Simulation summary

1. MgPb2Se3 (P-3m1): GGA-PBEsol cell volume per atom 25.7 Å3/atom
2. Ga5N2PAs2 (R3m): PET-OMat-S (machine-learned potential) cell volume per atom 18.1 Å3/atom
3. Zn12Si5GeO24 (P1): GGA-PBEsol cell volume per atom 12.6 Å3/atom
4. Y3Sc3C2 (C2): r2SCAN+SOC cell volume per atom 22.6 Å3/atom
5. Mg2ZrAgAuGa2 (P2/m): PET-MAD-S 1.6 (machine-learned potential) cell volume per atom 18.8 Å3/atom
6. TiNb2Ge (Cmcm): GGA-PBEsol cell volume per atom 16.3 Å3/atom
7. Mg2Cd4S4TeSe (Cm): GGA-PBEsol cell volume per atom 26.1 Å3/atom
8. Th2NBiO (I-4m2): r²SCAN cell volume per atom 21.7 Å3/atom
9. Pt2CuAl3 (P4/mmm): SevenNet-l3i5 (machine-learned potential) cell volume per atom 14.3 Å3/atom
10. CaMg5AlIn (C2/c): PET-MAD-S 1.6 (machine-learned potential) cell volume per atom 23.8 Å3/atom
11. BaCaAl4Se4Te4 (C222): r²SCAN cell volume per atom 31.1 Å3/atom
12. VH4O2ICl (Cm): LDA+U (remark: not the ground state) cell volume per atom 13.9 Å3/atom
13. CdSn2Te3 (I4/mmm): GGA-PBEsol cell volume per atom 29.6 Å3/atom
14. Ba3SrCu4O8 (Cm): GGA-PBEsol cell volume per atom 15.6 Å3/atom
15. TaWN2 (Pc): r²SCAN cell volume per atom 10.5 Å3/atom
16. MgBeGe2P4 (C2): r²SCAN cell volume per atom 19.7 Å3/atom
17. ScCoC2 (P4/nmm): r²SCAN cell volume per atom 10.0 Å3/atom
18. TaNbNi2Al4 (Cm): PET-OMat-S (machine-learned potential) cell volume per atom 14.8 Å3/atom
19. Si3GeC2 (Cmc21): LDA cell volume per atom 13.0 Å3/atom
20. WPt2Ge3 (Pmc21): r²SCAN cell volume per atom 15.9 Å3/atom
21. Pd2Cu5 (C2/m): EAM (force field) cell volume per atom 12.8 Å3/atom
22. ScAuGa (P63/mmc): GGA-PBEsol cell volume per atom 17.7 Å3/atom
23. Pd2Au3CuSn6 (P-3m1): GGA-PBEsol cell volume per atom 20.7 Å3/atom
24. Ti3CN2 (Cmcm): MACE-MPA-0 (machine-learned potential) cell volume per atom 9.7 Å3/atom
25. Mg2Sc3Hf (P4/mmm): HSE cell volume per atom 23.6 Å3/atom
26. Li6Sn2SiF18 (P3): r2SCAN+D3(BJ) cell volume per atom 10.6 Å3/atom
27. MgCdZn4S6 (Cm): GGA-PBEsol cell volume per atom 20.6 Å3/atom
28. Nb4B7C (P-6m2): GGA-PBEsol cell volume per atom 9.5 Å3/atom
29. CsRbIn2As2O (Cm): LDA cell volume per atom 26.9 Å3/atom
30. AgAu3In4O8 (R-3m): HSE cell volume per atom 14.8 Å3/atom
31. RbNbCl6 (R-3m): r2SCAN+rVV10 cell volume per atom 27.8 Å3/atom
32. RhNi2Zn3 (P4/mmm): MACE-MPA-0 (machine-learned potential) cell volume per atom 12.7 Å3/atom